First-principles data

Cu$_2$Mg$_{11}$O$_{13}$ (C2/m, monoclinic) | r2SCAN | volume: 9.4 Å³ per atom